Q: What does r²SCAN give for dizirconium carbide in P-3m1, trigonal (lattice parameters set to Ta2C values)?
A: The room-temperature resistivity is 24.9 μΩ-cm.

Task: estimate the GGA-PBEsol result for Ga4Ni2Y in I4/mmm, tetragonal.
Answer: room-temperature resistivity 47.1 μΩ-cm